First-principles data

Formula  Symmetry  Theory  Remark  Energy of formation [eV per atom]
AlZr3Ti2  P4/mmm  DFT-LDA  -  -0.1
Pt₆AuBi  Fm3̄m  SCAN  -  0.1
TiCr3N4  Pm-3m  RPA@PBEsol  not the ground state; doubtful: it includes the strain energy of another functional's geometry  -0.8
Pt₂Te  P6₃/mmc  r²SCAN  -  -0.2
Mg5SSe3Te  R3m  r²SCAN  -  -1.4
Ta₂MoB₄  Immm  SevenNet-l3i5 (machine-learned potential)  -  -0.6
ZrTa2SiC2  P63mc  r²SCAN-L  doubtful: it includes the strain energy of another functional's geometry  -0.7
TaMo2C  P63/mmc  SCAN  doubtful: it includes the strain energy of another functional's geometry  0.0
CsNaPH  P3m1  GGA-PBEsol  -  -0.4
PbGeSi3  R3m  r²SCAN+rVV10  -  0.2
Ge₃Si₂C  I4̄m2  GGA-PBEsol  -  0.4
CaPb₃F₈  Pm3̄m  GGA-PBEsol  -  -2.7
Sn₃C  R3̄m  DFT-LDA  -  0.6
Hf4RhZn  P4/mmm  PET-MAD-S 1.6 (machine-learned potential)  -  -0.4
PtSnS  Pca21  GGA-PBEsol  -  -0.6
CdIr₂Sn₂  P3̄m1  GGA-PBEsol  -  -0.1